Calculated properties

SnGeS2 (Pmc21)
functional: PBEsol
remark: doubtful: it includes the strain energy of another functional's geometry
total-energy difference E − E(ordered Pmn21): -2.782 meV/atom